BaGe7As6P6 in P-1, triclinic
functional: HSE
remark: doubtful: it includes the strain energy of another functional's geometry
mixing enthalpy with respect to R-3 BaGe7P12 and R-3 BaGe7As12: 14.32 meV per atom